First-principles data

PET-OMat-S (machine-learned potential) run on Rh₂Ni₃ (space group Immm, orthorhombic), +1.5% biaxial strain in the (001) plane, other dimensions held finished: elastic strain energy = 7.283 meV atom⁻¹, average of the two in-plane principal stresses (tension taken as positive) = 6.117 GPa
DFT (LDA) run on BaMgAl3 (space group I-4m2) finished: enthalpy of formation = -0.23 eV/atom
PBEsol+DMFT run on Ir₂Co₇Ni (space group P3m1, trigonal), at 10 GPa finished: largest screened d-shell local moment in the paramagnetic phase = 0.784 μB, maximum instantaneous local moment of a d shell = 1.611 μB, quasiparticle mass renormalization = 1.983
r2SCAN+D3(BJ) run on W₄Se₅S₃ (space group Cm, monoclinic), -1.5% uniaxial strain along [010] finished: elastic strain energy = 3.077 meV atom⁻¹, uniaxial stress σ (positive in tension) = -3.352 GPa
PET-MAD-S 1.6 (machine-learned potential) run on Mo2NbW5 (space group Cmmm) (remark: without LO-TO splitting) finished: highest-frequency Γ mode without LO–TO splitting = 238 cm^-1
PET-OMat-S+D3(BJ) (machine-learned potential) run on InGaAl2P2SbAs (space group Cm), -1% biaxial strain in the (010) plane finished: elastic strain energy = 1.749 meV atom⁻¹, average of the two in-plane principal stresses (tension taken as positive) = -1.155 GPa
hybrid DFT (HSE06) run on Mg2Pb2SbPAs2 (space group P1) finished: enthalpy of formation = -0.17 eV/atom
LDA (VWN) run on Fe₄Pd₃Ni (space group I4/mmm, tetragonal), +1.6% biaxial strain in the (001) plane finished: DOS within ~0.2 eV of E_F = 0.719 states/eV per atom, near-E_F spin polarization = -58.18 %, maximum spin magnetic moment on a single atom = 2.815 μB
TASK run on NiAs-type TiTe (space group P6₃/mmc, hexagonal), at 3 GPa finished: DOS within ~0.2 eV of E_F = 0.639 states/eV per atom, Fermi velocity averaged over the Fermi surface = 2.193 10⁵ m/s
DFT-PBEsol run on ZrNbCAs (space group P-3m1, trigonal), P-3m1 order with 15% unlike pairs finished: DOS within ~0.4 eV of E_F = 0.382 states/eV per atom
r2SCAN+rVV10 run on Mn₃NbFe₂ (space group P4/mmm, tetragonal) finished: DOS within ~0.2 eV of E_F = 1.027 states/eV per atom, near-E_F spin polarization = -61.13 %, maximum spin magnetic moment on a single atom = 3.424 μB
hybrid DFT (HSE06) run on VCu₂ (space group Immm, orthorhombic) finished: average volume per atom = 12.1 Å³/atom
DFT (r2SCAN) run on AlAgF₆ (space group R-3, rhombohedral), -3% uniaxial strain along [0001], other dimensions held finished: mean nearest-neighbour distance = 1.836 Å, minimum first-shell coordination distance d_min of F = 1.801 Å, d_max from F to its first coordination shell = 1.801 Å
vdW-DF2 run on Mg₆SnAl (space group P4/mmm, tetragonal), +0.5% biaxial strain in the (100) plane finished: DOS within ~0.2 eV of E_F = 0.439 states/eV per atom, elastic strain energy = 0.168 meV atom⁻¹, average of the two in-plane principal stresses (tension taken as positive) = 0.371 GPa
HSE06+D3(BJ) run on C3H5Sb3O8 (space group Cmc21) finished: calculated band gap = 0.00 eV
PBEsol+DMFT run on FeSbTe (space group P21/c) finished: largest screened d-shell local moment in the paramagnetic phase = 0.062 μB, maximum instantaneous local moment of a d shell = 1.651 μB